First-principles data

The Ca(Hf)-Nb(Hf) associate in monoclinic hafnium(IV) oxide (P21/c) (charge -2, spin 1/2, about C1 symmetry, nucleus: Nb with 7 O at 1.95 to 2.27 Å, part of the defect and with the most spin) was studied in DD-PBE0 on HSE06 geometries (remark: not checked against measurements), where its quadrupole coupling eQVzz/h of ⁹³Nb equals -111 MHz.